First-principles data

| formula | system | theory | remark | result |
|---|---|---|---|---|
| cyclo[CH(SiH<sub>3</sub>)CHCHCHCH]* ⟶ (Cp)* + SiH<sub>3</sub>* on TaSi<sub>2</sub>(10-12) with Si termination | - | r²SCAN+rVV10//rev-vdW-DF2 | the same calculation in rev-vdW-DF2 missed its lab check; an adsorbed state has a lower form, perhaps behind a barrier | intrinsic activation energy of the surface step, from the adsorbed reactant 0.31 eV |
| loss of one H atom from adsorbed CHOH to the Co/Si-terminated CoSi(100) surface, leaving COH* and H* | - | r²SCAN+rVV10//rev-vdW-DF2 | the same calculation in rev-vdW-DF2 missed its lab check; the slab's lower magnetic state isn't used | intrinsic activation energy of the surface step, from the adsorbed reactant 0.76 eV |
| reaction Ru(chd)(CO)3* → Ru(CO)3* + chd* on Ru(0001) precovered with 7.5 O per nm² | 1.59 nm² cell, chd: 1,3-cyclohexadiene | rev-vdW-DF2 | this method missed its lab check on clean surfaces' barriers; only an estimate, as no saddle converged | intrinsic activation energy of the surface step, from the adsorbed reactant 2.43 eV; transition-state energy relative to the gas-phase reactant -0.19 eV |
| amidinate ligand loss Al(Me-amd)(C<sub>2</sub>H<sub>5</sub>)* → Al(C<sub>2</sub>H<sub>5</sub>)* + Me-amd* on mixed Al/Ir-terminated IrAl(110) | Me-amd: N,N'-dimethylacetamidinate | rev-vdW-DF2 | this method missed its lab check; the saddle has no imaginary mode on a rigid slab | intrinsic activation energy of the surface step, from the adsorbed reactant 0.23 eV |
| dissociation step *Ti(NH)F<sub>4</sub> → *TiF<sub>4</sub> + *NH on the (100) facet of TiN terminated by both N and Ti | - | rev-vdW-DF2 | this method missed its lab check; the barrier may be too low, as DFT didn't follow the whole path | intrinsic activation energy of the surface step, from the adsorbed reactant 2.21 eV |
| the reaction SiF2I2* → SiF2I* + I* on Ni-terminated δ-Ni2Si(100) (axes b < a < c) | - | r²SCAN+rVV10//rev-vdW-DF2 | the same calculation in rev-vdW-DF2 missed its lab check | intrinsic activation energy of the surface step, from the adsorbed reactant 0.26 eV; transition-state energy relative to the gas-phase reactant -1.38 eV |
| loss of one F atom from adsorbed SiHF<sub>2</sub> to the Ni/Si-terminated NiSi(111) surface, leaving SiHF* and F* | - | r²SCAN+rVV10//rev-vdW-DF2 | the same calculation in rev-vdW-DF2 missed its lab check; the saddle has no imaginary mode on a rigid slab | intrinsic activation energy of the surface step, from the adsorbed reactant 0.51 eV |
| dissociation of SiH<sub>2</sub>Cl<sub>2</sub>* into SiH<sub>2</sub>Cl* and Cl* on the Si-terminated TiSi(210) surface (lattice parameters b < c < a) | - | rev-vdW-DF2 | this method missed its lab check; it probably has a faster way to split | intrinsic activation energy of the surface step, from the adsorbed reactant 0.14 eV; transition-state energy relative to the gas-phase reactant -1.38 eV |
| SiF<sub>4</sub>* → SiF<sub>3</sub>* + F* on Ir(111) | - | rev-vdW-DF2 | this method missed its lab check | intrinsic activation energy of the surface step, from the adsorbed reactant 0.98 eV; transition-state energy relative to the gas-phase reactant 0.77 eV |
| ring-opening of surface-bound cyclo[CCCHCHCH] into CCHCHCHC* on the aluminum/scandium-terminated (111) facet of Al<sub>3</sub>Sc | - | rev-vdW-DF2 | this method missed its lab check | intrinsic activation energy of the surface step, from the adsorbed reactant 1.21 eV |
| the reaction CHCHO* → HCO* + CH* on Mo(321) | - | optB88-vdW//rev-vdW-DF2 | the same calculation in rev-vdW-DF2 missed its lab check | intrinsic activation energy of the surface step, from the adsorbed reactant 0.97 eV |
| bond scission in CHCHC* to give C<sub>2</sub>H<sub>2</sub>* and C* on a β-Mo<sub>2</sub>N(001) slab terminated by Mo and N atoms | - | r²SCAN+rVV10//rev-vdW-DF2 | the same calculation in rev-vdW-DF2 missed its lab check; the surface itself rearranges | intrinsic activation energy of the surface step, from the adsorbed reactant 0.53 eV |
| ligand dissociation step Al(C<sub>2</sub>H<sub>5</sub>)(acac)(ad) → Al(C<sub>2</sub>H<sub>5</sub>)(ad) + acac(ad) on the Al/Ni-terminated (110) face of NiAl | acac: acetylacetonate | optB88-vdW//rev-vdW-DF2 | the same calculation in rev-vdW-DF2 missed its lab check | intrinsic activation energy of the surface step, from the adsorbed reactant 1.11 eV |
| the reaction Al(Me-amd)Cl* → AlCl* + Me-amd* on Al-terminated θ-CuAl2(001) | Me-amd: N,N'-dimethylacetamidinate | r²SCAN+rVV10//rev-vdW-DF2 | the same calculation in rev-vdW-DF2 missed its lab check; the saddle has no imaginary mode on a rigid slab | intrinsic activation energy of the surface step, from the adsorbed reactant 0.57 eV |
| splitting of chemisorbed AlCl₂F into adsorbed AlCl₂ and a fluorine adatom on Al-terminated Al₃Ti(110) | - | rev-vdW-DF2 | this method missed its lab check | intrinsic activation energy of the surface step, from the adsorbed reactant 0.60 eV; transition-state energy relative to the gas-phase reactant -1.53 eV |
| Al(N(CH<sub>3</sub>)<sub>3</sub>)* → Al* + N(CH<sub>3</sub>)<sub>3</sub>* on Al-terminated Al<sub>3</sub>Ta(110) | - | optB88-vdW//rev-vdW-DF2 | the same calculation in rev-vdW-DF2 missed its lab check | intrinsic activation energy of the surface step, from the adsorbed reactant 0.19 eV |
| SiFI_ad → SiF_ad + I_ad on RhSi(011) (MnP-type, Si-terminated, axes b < a < c) | - | r²SCAN+rVV10//rev-vdW-DF2 | the same calculation in rev-vdW-DF2 missed its lab check | intrinsic activation energy of the surface step, from the adsorbed reactant 0.40 eV |
| dissociation of adsorbed CH<sub>3</sub>CHCH into adsorbed CH<sub>3</sub>CCH and an adsorbed H atom on Al-terminated γ-TiAl(110) | - | r²SCAN+rVV10//rev-vdW-DF2 | the same calculation in rev-vdW-DF2 missed its lab check; the saddle is mainly another motion than the bond's breaking; the slab's lower magnetic state isn't used | intrinsic activation energy of the surface step, from the adsorbed reactant 0.52 eV |
| surface reaction SiI<sub>3</sub>CH<sub>2</sub>CHCH<sub>2</sub>* → SiI<sub>2</sub>CH<sub>2</sub>CHCH<sub>2</sub>* + I* on the Si-terminated PtSi(011) surface (axes b < a < c) | - | optB88-vdW//rev-vdW-DF2 | the same calculation in rev-vdW-DF2 missed its lab check; the barrier may be too low, as DFT didn't follow the whole path | intrinsic activation energy of the surface step, from the adsorbed reactant 0.37 eV; transition-state energy relative to the gas-phase reactant -1.71 eV |
| CH<sub>3</sub>C(CH<sub>2</sub>)NH<sub>2</sub>* → CH<sub>2</sub>C(CH<sub>2</sub>)NH<sub>2</sub>* + H* on Cu(111) | - | RPBE//rev-vdW-DF2 | - | intrinsic activation energy of the surface step, from the adsorbed reactant 1.48 eV; transition-state energy relative to the gas-phase reactant 1.54 eV |
| CH<sub>3</sub>CH(CH<sub>3</sub>)OH* → CH<sub>3</sub>CH(CH<sub>3</sub>)O* + H* on W(110) | - | rev-vdW-DF2 | this method missed its lab check | intrinsic activation energy of the surface step, from the adsorbed reactant 0.29 eV; transition-state energy relative to the gas-phase reactant -0.75 eV |
| surface reaction CCHCHCHC(ads) → CHCHCHC(ads) + C(ads) on the Si/Ti-terminated (131) face of C54-TiSi<sub>2</sub> (lattice parameters a < b < c) | - | rev-vdW-DF2 | this method missed its lab check | intrinsic activation energy of the surface step, from the adsorbed reactant 1.74 eV |
| elementary step CH<sub>3</sub>O* + * → CH<sub>3</sub>* + O* on tetragonal WSi<sub>2</sub>(112) with Si termination | - | rev-vdW-DF2 | this method missed its lab check; the surface itself rearranges | intrinsic activation energy of the surface step, from the adsorbed reactant 2.00 eV |
| formation of Ni(acac)* and CH<sub>3</sub>C(O)CHC(CH<sub>2</sub>)O* from the adsorbed acetylacetonato complex Ni(CH<sub>3</sub>C(O)CHC(CH<sub>2</sub>)O)(acac) on Ni(111) | acac: acetylacetonate | r²SCAN+rVV10//rev-vdW-DF2 | the same calculation in rev-vdW-DF2 missed its lab check; its magnetic state may differ from rev-vdW-DF2's | intrinsic activation energy of the surface step, from the adsorbed reactant 1.06 eV |